When K2SnAs2 [No. 72] (+1.6% axial strain in the [010] direction) is calculated with HSE06, the theoretical smallest direct gap is 1.791 eV, the energy relative to the unstrained cell is 0.599 meV/atom and the uniaxial stress, positive in tension is 0.362 GPa.
We ran r2SCAN on CrF6 [No. 148] (under an applied pressure of 6 GPa) and found that its theoretical smallest direct gap is 2.123 eV.
We ran HSE06 on Pb3Ge5Se2Te6 [No. 8] (+0.5% axial strain in the [100] direction) and found that its theoretical smallest direct gap is 0.809 eV.
We ran r2SCAN on Cs4RbAuO2Se [No. 123] and found that its theoretical smallest direct gap is 1.506 eV.
We ran PBE0 on BaPdS2 [No. 63] and found that its theoretical smallest direct gap is 2.153 eV.
We ran PBE0 on normal spinel Mg2TiO4 and found that its theoretical smallest direct gap is 7.072 eV.
We ran evGW0@PBEsol on HfSn2PtS8 [No. 156] (biaxially strained by +2.4% in the (0001) plane) and found that its theoretical smallest direct gap is 2.118 eV and its median energy of the optical transitions is 5.266 eV.
We ran HSE06 on CaPb2Hf3O9 [Cmmm] (at 3 GPa) and found that its theoretical smallest direct gap is 4.299 eV.